First-principles data

MACE-MPA-0 (machine-learned potential) run on Na2S2Zn (space group Ibam) finished: mean atomic volume = 21.6 Å³ per atom
r²SCAN+rVV10 run on GeIrNi3Si3 (space group Pm) finished: average DOS within approximately ±0.4 eV of the Fermi level = 0.269 states/eV per atom
PBEsol run on Cd (space group Cmcm) finished: cell parameter a = 2.953 angstrom, cell parameter along the b axis = 5.132 angstrom, cell length c = 5.543 angstrom, ρ = 8.887 g/cm3, average nearest-neighbour interatomic distance = 2.953 angstrom, average distance from Cd to its 12 nearest neighbors = 3.107 angstrom; vs measured: Cd (hcp, P63/mmc): density 8.6 g/cm³ (298 K)
PBE run on LaPd2As2 (space group I4/mmm), neutral Pd-on-La antisite, 25-atom cell finished: average DOS within approximately ±0.4 eV of the Fermi level = 0.442 states/eV per atom